First-principles data

Q: What does PBE+D3(BJ) give for RbSrBr2I (P4/mmm)?
A: The c$_{33}$ is 39.23 GPa and the c$_{44}$ is 3.72 GPa.